Simulation summary

Task: estimate the DFT (r2SCAN) result for YB4 (P4/mbm).
Answer: cohesive energy 6.44 eV per atom